Calculated properties

CrLi₄O₈V₃ (space group R3̄m) was studied in r²SCAN+U, where its harmonic volumetric heat capacity at 298 K (r2SCAN+U) equals 3.49 MJ/(m³·K).